Computed values

When the neutral complex [Zr(C9H6NO)(OH)3(H2O)] in water (distorted octahedral, singlet, ligand bound by 1 phenolic O and 1 ring N; ligand, in any protonation state: 8-hydroxyquinolinate) is calculated with ωB97M-V/SMD//B3LYP-D4 with no outer waters, the HOMO level is -8.041 eV, the E_LUMO (possibly a diffuse state) is 0.036 eV, the continuum-model energy of solvation is -132.4 kJ/mol and the total dipole moment is 11.30 D.